First-principles data

triclinic LiAgIn2Se3S (#1)
functional: HSE12s
hole eff. mass (directional harmonic avg.): 0.460 mₑ
Voigt–Reuss–Hill shear modulus: 16.20 GPa
VRH Young's modulus: 43.00 GPa
highest Γ-point phonon frequency of the simulation cell: 340.2 cm-1
ΔH_mix relative to LiAgIn2S4 (I-4) and LiAgIn2Se4 (I-4): 2.243 meV atom⁻¹
VRH Poisson's ratio: 0.327

orthorhombic KNaAu2Se2 (#38)
functional: DFT-HSE06
lowest q = 0 optical phonon frequency ν_opt (minus sign if imaginary): 26.14 cm-1

Ni2GaSi (P63/mmc)
functional: DFT-PBEsol
bulk modulus K: 176 GPa

orthorhombic CaCdZn2S4 (#38), under uniaxial strain of +0.75% in the [100] direction
functional: DFT-r2SCAN
longest center-to-vertex distance in the Zn coordination polyhedron: 2.407 Å
mean ε_trans: -0.230 %

trigonal GaAlTeS (#156), -1.6% isotropic strain within the (0001) plane
functional: DFT (LDA)
strain energy per atom: 4.431 meV atom⁻¹
⟨σ_∥⟩ (tension positive): -1.785 GPa

Cd3ZnSTe3 (P3m1)
functional: HISS+SOC
m_e*: 0.15 mₑ

Ba2PdH4 (I4/mmm)
functional: DFT-PBEsol
remark: without LO-TO splitting
highest-frequency Γ mode without LO–TO splitting: 1728 cm-1

cubic Nb3AlC (#221)
functional: N12
bulk modulus K: 178 GPa

monoclinic TaPt5 (#12)
functional: vdW-DF-C09
DOS near E_F (about ±0.2 eV): 0.658 states/eV per atom

SrMg2PAs (P3m1), on the lattice of CaMg2PAs
functional: GW (G0W0 from HSE06)
calculated E_g (direct): 3.338 eV

tetragonal Zr5Co4Cu (#123)
functional: DFT-HSE06
DOS near E_F (about ±0.2 eV): 0.695 states/eV per atom

MgGa5 (P-62m)
functional: DFT-PBEsol
unscreened plasma energy averaged over polarisation directions: 9.723 eV
in-plane Drude plasma frequency: 9.250 eV
Drude ħω_p (c-axis component): 10.60 eV
orientation-averaged ρλ product: 6.954 10⁻¹⁶ Ω m²
basal-plane resistivity scaling figure of merit (ρ_0λ): 7.679 10⁻¹⁶ Ω m²
c-axis resistivity–mean free path product: 5.850 10⁻¹⁶ Ω m²

trigonal Ba2SrSb2 (#164)
functional: DFT-PBEsol
lowest q = 0 optical phonon frequency ν_opt (minus sign if imaginary): 56.15 cm-1

HgHfCl6 (R-3), +4.5% uniaxial strain along [0001]
functional: HISS
calculated E_g (direct): 3.908 eV

monoclinic Ca3VO4 (#13)
functional: DFT-PBEsol
average volume per atom: 12.2 Å³ per atom

orthorhombic V3Mn6Zn2Cd (#65)
functional: DFT-PBEsol
remark: doubtful
ΔH_mix relative to VMn2Zn (P4/mmm) and VMn2Cd (P4/mmm): 24.93 meV atom⁻¹
VRH Poisson's ratio: 0.274
longitudinal acoustic velocity (polycrystalline average): 5.789 km s⁻¹
polycrystalline shear wave velocity: 3.231 km s⁻¹
θ_D from the mean sound velocity: 460.4 K